Q: What does r²SCAN give for the (11-20) surface of 2H-BaNiO3 (P63/mmc) (11.2 Å film)?
A: The E_vac − E_VBM is 5.0 eV.

Q: What does r²SCAN give for a (11-20)-oriented surface of ZnCd4Se5 (R3m, rhombohedral) (4.2 Å thick film)?
A: The E_vac − E_VBM is 6.0 eV.

Q: What does GGA-PBEsol give for a (110)-oriented surface of SnCsSb (C2/m, monoclinic) (8.4 Å thick film)?
A: The E_vac − E_VBM is 3.6 eV.

Task: estimate the rSCAN result for a (110)-oriented surface of Mg2SSe (I-42d, tetragonal) (8.2 Å thick film).
Answer: E_vac − E_VBM 6.5 eV

Task: estimate the r2SCAN+rVV10 result for the (010) surface of Pb3SeTe2 (C2/c) (20.2 Å film).
Answer: E_vac − E_VBM 4.8 eV

Q: What does WC give for a (11-20)-oriented surface of Zn2CdS2Te (P3m1, trigonal) (6.1 Å thick film)?
A: The E_vac − E_VBM is 5.5 eV.

Q: What does HSE give for a (010)-oriented surface of monoclinic wolframite-type WCuO4 (5.5 Å thick film) (remark: not the ground state)?
A: The E_vac − E_VBM is 8.3 eV.

Q: What does PBEsol+D3 give for the (010) surface of Ag2CdGeSeTe3 (Cm) (13.3 Å film)?
A: The E_vac − E_VBM is 5.0 eV.

Q: What does HSE06+D3 give for a 2D sheet of PdTi2S6 (P-1, triclinic) (2 ML)?
A: The E_vac − E_VBM is 6.2 eV.

Task: estimate the GGA-PBEsol result for a (010)-oriented slab of HgMgS2 (approximately 9 Å thick, indexed in the ordered unit cell, with Pb on the outermost Hg sites).
Answer: E_vac − E_VBM 6.3 eV

Q: What does r2SCAN+rVV10 give for a (100)-oriented surface of SnPb4Se5 (C2/m, monoclinic) (12.4 Å thick film)?
A: The E_vac − E_VBM is 4.7 eV.

Task: estimate the HSE result for a (001)-oriented surface of ZnMgS2 (Pnma, orthorhombic) (13.7 Å thick film).
Answer: E_vac − E_VBM 6.4 eV